When SnSeTe (space group P21/m) is calculated with r2SCAN+rVV10, the density of states within about 0.4 eV of the Fermi energy is 0.245 states/eV per atom. We ran HSE12 on an antimony-for-silicon substitution (Sb_Si) in AlCaSi (space group I41md) (substituted fraction x = 1/10) and found that its density of states within about 0.4 eV of the Fermi energy is 0.224 states/eV per atom. When a cadmium-for-magnesium substitution (Cd_Mg) in ZnAg3Sc2Mg2 (space group P-4m2) (25% Cd-doped) is calculated with AM05, the density of states within about 0.4 eV of the Fermi energy is 0.578 states/eV per atom. We ran AM05 on a cadmium-for-palladium substitution (Cd_Pd) (next to 7 Au, 3 Cu and 2 Pd) in CuAu2Pd2 (space group C2/m) (12.5% Cd-doped) (remark: doubtful: the average over energy may be far from the value at the Fermi level itself, and can even change the other way) and found that its density of states within about 0.4 eV of the Fermi energy is 0.424 states/eV per atom. We ran PBEsol on a neutral indium self-interstitial (In_i) in In2PdY6 (space group P-62m) (supercell of 27 atoms) and found that its density of states within about 0.4 eV of the Fermi energy is 1.046 states/eV per atom. When a neutral yttrium vacancy (V_Y) (8-fold site) in Y5Sb3 (space group P63/mcm) (supercell of 32 atoms) is calculated with r2SCAN+SOC, the density of states within about 0.4 eV of the Fermi energy is 0.691 states/eV per atom. We ran HSE06 on a potassium-for-strontium substitution (K_Sr) in Ta3SrO6 (space group R3m) (substituted fraction x = 1/5) (remark: doubtful: the cell isn't fully relaxed) and found that its density of states within about 0.4 eV of the Fermi energy is 0.259 states/eV per atom. When a rhenium-for-scandium substitution (Re_Sc) in rock salt scandium nitride (space group Fm-3m) (12.5% Re-doped) is calculated with AM05, the density of states within about 0.4 eV of the Fermi energy is 0.258 states/eV per atom. We ran r2SCAN on 2H AlCu3 martensite and found that its density of states within about 0.4 eV of the Fermi energy is 0.288 states/eV per atom. When TaTi2HfN4 (space group P3m1) is calculated with PBEsol, the density of states within about 0.4 eV of the Fermi energy is 0.365 states/eV per atom. When V3TiN4 (space group Pm-3m) is calculated with PBEsol+SOC, the density of states within about 0.4 eV of the Fermi energy is 0.771 states/eV per atom. When Zn8IrMg3 (space group P3m1) is calculated with r2SCAN+rVV10, the density of states within about 0.4 eV of the Fermi energy is 0.255 states/eV per atom. We ran PBEsol on a neutral ruthenium vacancy (V_Ru) in FeRu2Nb (space group Fm-3m) (supercell of 32 atoms) and found that its density of states within about 0.4 eV of the Fermi energy is 0.779 states/eV per atom, its DOS spin polarization near E_F is -17.53 %, its net spin magnetic moment per cell is 34.6 μB and its largest local spin magnetic moment μ_spin is 3.207 μB. When a neutral silicon vacancy (V_Si) (5-fold site) in GaIr4La2Si3 (space group P-4m2) (supercell of 30 atoms) is calculated with r2SCAN, the density of states within about 0.4 eV of the Fermi energy is 0.456 states/eV per atom. When Al7Au2Y3 (space group R-3m) is calculated with HSE06, the density of states within about 0.4 eV of the Fermi energy is 0.290 states/eV per atom. We ran PBEsol on Rh5PtCr2 (space group Fmm2) (dopants close together) and found that its density of states within about 0.4 eV of the Fermi energy is 0.970 states/eV per atom, its DOS spin polarization near E_F is 38.37 %, its net spin magnetic moment per cell is 5.757 μB, its largest local spin magnetic moment μ_spin is 1.907 μB and its pair interaction energy (negative = attractive) is 0.028 eV. We ran BEEF-vdW on A15 Nb3Si (space group Pm-3n) and found that its density of states within about 0.4 eV of the Fermi energy is 1.097 states/eV per atom. We ran r2SCAN on a neutral Ni vacancy in PdNiCuIn2 (space group P3m1) (30-atom cell) and found that its density of states within about 0.4 eV of the Fermi energy is 0.467 states/eV per atom. When Pt5B2 (space group C2/c) is calculated with HSE06, the density of states within about 0.4 eV of the Fermi energy is 0.282 states/eV per atom. We ran HISS on a neutral Hf vacancy in Hf2TaNbC4 (space group I4/mmm) (32-atom cell) and found that its density of states within about 0.4 eV of the Fermi energy is 0.180 states/eV per atom. We ran LDA on a cadmium-for-zinc substitution (Cd_Zn) (site 3 of 3) in SnZn5Ti2 (space group Pbam) (substituted fraction x = 1/20) and found that its density of states within about 0.4 eV of the Fermi energy is 0.436 states/eV per atom. When a neutral Mg vacancy in MgY3N (space group Pm-3m) (40-atom cell) is calculated with HSE06, the density of states within about 0.4 eV of the Fermi energy is 0.589 states/eV per atom. We ran HSE06 on a germanium-for-silicon substitution (Ge_Si) (site 1 of 2) in hexagonal diplatinum silicide (5.56% Ge-doped) and found that its density of states within about 0.4 eV of the Fermi energy is 0.154 states/eV per atom. We ran HSE06 on neutral hydrogen in an interstitial position (H_i) in NbHf4N4 (space group I4/m) (supercell of 36 atoms) and found that its density of states within about 0.4 eV of the Fermi energy is 0.220 states/eV per atom.